At the r²SCAN+rVV10 level, GaMe adsorbed on bare Cu(111) (1.14 intact molecules per nm²) shows a shortest adsorbate–surface Ga–Cu distance of 2.40 Å, a largest Ga-C bond length change upon adsorption of -0.074 Å and a largest C-H bond length change upon adsorption of -0.004 Å.